DFT results

Calculations on SrHfSbBi (space group No. 160) with DFT-PBEsol yield a volume of 29.8 A^3/atom.
Calculations on LaLuO3 (space group No. 11) with DFT-PBEsol yield a conduction-band effective mass of 1.32 m₀.
With DFT-PBEsol, we obtain for Na4TiSnO6 (space group No. 5) a mass density of 4.235 g/cm3, an average nearest-neighbor distance ⟨dNN⟩ of 2.103 angstrom, a cell parameter a of 5.440 angstrom, a b of 9.431 angstrom, a c-axis length of 11.00 angstrom and a ∠(a, c) of the conventional cell of 99.77 °.
Calculations on ordered Sc0.6Ga0.4N (space group No. 139) with DFT-r2SCAN yield a conduction-band effective mass of 0.30 m₀.
Calculations on Cd2HgSTe2 (space group No. 44) with DFT-r2SCAN yield a volume of 31.9 A^3/atom.
Calculations on the (11-20) surface plane of ordered Ge0.25Si0.75 (space group No. 160) (H-capped slab of thickness 9.7 Å) with DFT-PBEsol yield an electron affinity χ of 3.65 eV.
With DFT-r2SCAN, we obtain for the (1 0 0) surface plane of In2GaAs3 (space group No. 119) (slab thickness = 6.3 Å) an electron affinity χ of 4.59 eV.
When bulk Al2O3 (α, R-3c) is measured, the band gap is 8.8 eV (direct). Calculations on the (0 0 1) surface plane of θ-Al2O3 (slab thickness = 22.0 Å) with HSE06@PBE yield a calculated min. direct gap of 4.624 eV.
Calculations on TaSn2Se6 (space group No. 164) with PBE+D3(BJ) yield a cell parameter a of 3.709 angstrom and a c-axis length of 18.20 angstrom.
With DFT-PBE, we obtain for Ru3Ir (space group No. 221) a volume of 14.0 A^3/atom.
With DFT-PBEsol, we obtain for KZnBi (space group No. 129) a formation energy from the elements of -0.25 eV atom⁻¹.
Calculations on a 2D slab of NbWSe4 (space group No. 12) (2L) with rev-vdW-DF2 yield a DOS within ~0.2 eV of EF of 0.561 states/eV per atom.
With PBEsol+D3(BJ), we obtain for the (0 0 1) surface plane of Cu2As (space group No. 129) (slab thickness = 11.9 Å) a workfunction of 4.78 eV.
Calculations on Hf3MoW2C3N3 (space group No. 157) with DFT-PBE (remark: doubtful: it includes the strain energy of another functional's geometry) yield an energy of mixing ΔE_mix (reference states: HfMoCN and HfWCN, both in space group P3m1) of -1.829 meV/atom.
Calculations on ordered Cd0.5Zn0.5S (space group No. 156) with DFT-PBE yield a calculated electronic band gap of 1.43 eV.
With DFT-PBEsol, we obtain for the (0 1 0) surface plane of RuWO5 (space group No. 38) (slab thickness = 3.9 Å) (remark: doubtful) a DOS within ~0.2 eV of EF of 0.244 states/eV per atom.
Experimentally, CsI (Pm-3m) has an electron affinity of 0.1 eV. Calculations on the (1 1 0) surface plane of B2 CsI (slab thickness = 13.2 Å) with DFT-PBE yield an electron affinity χ of 1.61 eV.
With PET-OMat-S+D3(BJ) (machine-learned potential), we obtain for AlIn2GaAs4 (space group No. 111) a volume of 25.6 A^3/atom.
Calculations on the (11-20) surface plane of O3-type NaCrS2 (slab thickness = 8.8 Å) with DFT-r2SCAN yield a net magnetic moment μ of 0.75 Bohr magnetons per atom.
With DFT-HSE06, we obtain for the (1 0 0) surface plane of ordered Zr0.5Ti0.5O2 (space group No. 119) (slab thickness = 7.8 Å) an electron affinity χ of 3.26 eV.
With SevenNet-l3i5 (machine-learned potential), we obtain for CeSnO4 (space group No. 141) a second-order elastic constant C44 of 37.19 GPa and a maximum phonon frequency at Γ (simulation cell) of 715.8 1/cm.
Calculations on the neutral Li self-interstitial (Li(i)) in Li6AgZn (space group No. 166) (32-atom supercell, elemental reference states) with r²SCAN+SOC (remark: doubtful: it includes the strain energy of another functional's geometry) yield a formation energy E_f of 0.94 eV.
With vdW-DF-C09, we obtain for a 2D slab of ZrNCl (space group No. 166) (2L) an electron affinity χ of 4.87 eV.
Calculations on a neutral Nb-on-P antisite (NbP) (next to 2 Nb and 4 Ta) in ordered Ta0.5Nb0.5P (space group No. 44) (36-atom supercell, elemental reference states) with LAK (remark: doubtful: it includes the strain energy of another functional's geometry) yield a formation energy E_f of 5.37 eV.
With SevenNet-l3i5 (machine-learned potential), we obtain for the (100) surface of VWMoSi6 (space group Fmm2) (4.5 Å film) a surface energy per unit area of 1.35 J/m².
With DFT (LDA), we obtain for the (0 0 1) surface plane of NbW2Si6 (space group No. 12) (slab thickness = 18.1 Å) (remark: doubtful: it includes the strain energy of another functional's geometry) a surface energy per unit area of 3.00 J/m².
Calculations on a 2D slab of ordered Al0.5Ga0.5Te with PET-OMat-S+D3(BJ) (machine-learned potential) yield an alloy formation energy referenced to the corresponding AlTe and GaTe sheets of -20.07 meV/atom.
In the lab, HfO2 (phase not stated) shows a formation enthalpy of -1145.5 kJ/mol. With DFT-PBEsol, we obtain for t-HfO2 (remark: doubtful: it includes the strain energy of another functional's geometry) a formation energy from the elements of -3.63 eV atom⁻¹.
Calculations on the (1 0 1) surface plane of CoNiSi4 (space group No. 123) (slab thickness = 9.2 Å) with DFT-PBEsol yield a DOS within ~0.2 eV of EF of 0.224 states/eV per atom.
Calculations on a neutral Ge-site vacancy (VGe) in ordered Sn0.5Ge0.5Te (space group No. 123) (32-atom supercell, elemental reference states) with DFT-r2SCAN (remark: doubtful: it includes the strain energy of another functional's geometry) yield a formation energy E_f of -0.34 eV.
Calculations on Ge substituting for Sb in Na3SbO4 (space group P-43n) (1 in 4) with DFT-r2SCAN yield a net magnetic moment of the simulation cell (spin only) of 1 μB and a highest spin magnetic moment among all atomic sites of 0.196 μB.
Calculations on MgZn3S4 (space group Pmn21) with DFT-PBEsol yield a formation energy from the elements of -0.96 eV atom⁻¹.